DFT results

Crystal & Case & Method & Remark & E_ads of the reactant (negative if bound) [eV] & ΔE (separated reactants → separated products) [eV] & Overall reaction energy at the best site identified (reactants and products both separated) [eV] & Energy change on forming the adsorbed products from the separated reactants [eV] \\
\hline
(101) surface of α-cristobalite SiO2 with a single-silanol density of 4.9 nm⁻² & etch step (*O)SiF3 + ClF3(g) → *OClF2 + SiF4(g) (ClF3 breaking the last Si-O back bond; once the site has reacted with 2 HF), cell area 1.63 nm² & HSE06-D3(BJ)//r2SCAN+rVV10 & not checked against measurements & -0.37 & -0.01 & -0.47 & -0.22 \\